Simulation summary

CaSn2Te3(10-10) surface in No. 164, 11.6 Å thick by DFT-PBEsol -> electron affinity 4.2 eV
BaCoSe2O8 in No. 148, S substituting for O (4-fold site), site fraction 1/24 by hybrid DFT (HSE06) -> calculated widest gap near the Fermi level 4.266 eV, calculated gap between filled and empty levels 4.266 eV, net spin moment of the cell 9 μB, largest spin moment on one atom 2.729 μB
Ba3Zn2Ge4(001) surface in No. 12, 8.9 Å thick by DFT (r2SCAN) -> density of states within about 0.2 eV of the Fermi level 0.460 states/eV per atom
TaW4Mo in No. 11, Ti substituting for Ta, site fraction 1/4 by DFT (r2SCAN) -> density of states within about 0.4 eV of the Fermi level 0.402 states/eV per atom
Y2Au3Zn4Al in P-4m2, Ag substituting for Zn (site 3 of 3), 1 in 16 by DFT (r2SCAN) (remark: doubtful) -> substitution energy 0.6 eV
Ga4Se3S in Cm, sheet, 1 layer by DFT (LDA) (remark: doubtful) -> ionization energy 6.1 eV
MnIr2Al3 in P4/mmm, Pb substituting for Al (8-fold site), 1 in 12 by hybrid DFT (HSE06) -> density of states within about 0.4 eV of the Fermi level 0.249 states/eV per atom, spin polarisation near the Fermi level -35.09 %, net spin moment of the cell 12.68 μB, largest spin moment on one atom 3.682 μB
La2Sb(110) surface in No. 62, 8.1 Å thick by DFT (LDA) (remark: doubtful: it includes the strain energy of another functional's geometry) -> surface energy 0.9 J/m²
SrPdSb in No. 187 by r²SCAN+D3(BJ)-ATM+SOC -> density of states within about 0.2 eV of the Fermi level 0.506 states/eV per atom, mean Fermi velocity 5.940 10⁵ m/s
MgPt3O8 in R-3m, sheet, 1 layer by r²SCAN+D3(BJ) -> cleavage energy 0.4 J/m²
Ba2Cu3AuP8 in C2 by MACE-MPA-0 (machine-learned potential) -> volume 22 Å³ per atom
Rb2ZrClBr5 in No. 107, Se substituting for Cl, site fraction 1/4 by DFT-PBEsol -> net spin moment of the cell 1 μB, largest spin moment on one atom 0.477 μB